Simulation summary

crystal, symmetry, method, remark, net moment [μB/atom]
rhombohedral Mn3O(CN2)2, "R3m, No. 160", r2SCAN, -, 0.00
tetragonal Nb4MoC5, "I4/m, No. 87", PBE, -, 0.00
rhombohedral MnTeO3, "R3c, No. 161", r²SCAN+rVV10, -, 0.00
U2Ru5B4, Pbam, r2SCAN, the magnetic order is undecided, 0.35